ZrBrCl in No. 11, sheet, 1L nanosheet by PET-OMat-S+D3(BJ) (machine-learned potential) -> cleavage energy E_cl 0.3 J m⁻²